Computed values

[DFT-r2SCAN] sodium barium osmium oxide NaBa2OsO6 (Fm-3m): mean spins with what they induce (Os) = 0.98 μB